[DFT-PBEsol] AgCuIn [Cm]: minimum first-shell coordination distance d_min of Cu = 2.598 Å, maximum first-shell bond length around copper = 3.494 Å
[SevenNet-l3i5 (machine-learned potential)] Al2BSb3 [I-4m2]: V/N = 26.0 A^3/atom
[DFT-PBE] Al4NiPt3 [R3]: V/N = 14.4 A^3/atom
[DFT-PBEsol] Hf2KO6Sc [Amm2]: V/N = 13.5 A^3/atom
[MACE-MPA-0 (machine-learned potential)] ordered Mg0.25Cd0.25Zn0.5O [P3m1]: bulk modulus K = 108 GPa
[DFT-PBE] B2 CuZr, (111)-plane biaxial strain: +1.5%: V/N = 17.8 A^3/atom
[PET-MAD-S 1.6 (machine-learned potential)] Ta3WC4 [R-3m], -1% uniaxial strain along [0001]: E(ε) − E(0) = 0.927 meV per atom, uniaxial tensile stress (negative in compression) = -2.692 GPa
[DFT-PBEsol] BN2Sc [P4/mmm]: mean Fermi velocity ⟨vF⟩ = 4.801 10⁵ m/s, Voigt–Reuss–Hill shear modulus = 133.0 GPa, E_Hill = 331.7 GPa, C11 = 467.2 GPa, C12 = 55.72 GPa, C13 = 139.2 GPa